Simulation summary

Crystal & Case & Theory & ¹³C hyperfine tensor eigenvalue with the smallest absolute value [MHz] & A(¹³C) principal value (second largest in magnitude) [MHz] & Largest-magnitude principal value of the ¹³C hyperfine tensor [MHz] & Core spin-polarisation contribution to the ¹³C Fermi contact term [MHz] \\
\hline
4H-SiC & interstitial O atom, 4H polytype, charge +1, spin 1/2, about Cs symmetry, nucleus: C with 4 Si at 1.86 to 1.93 Å, 3.07 Å from the atom with the most spin, mean of 2 alike & HSE06 hybrid DFT & 5.27 & 5.38 & 10.8 & -1.32 \\
cubic diamond (C) & substitutional O, charge +1, spin 1/2, about C3v symmetry, nucleus: C with 3 C at 1.48 Å, with the most spin & HSE06 hybrid DFT & 68.4 & 68.4 & 305 & -94.3 \\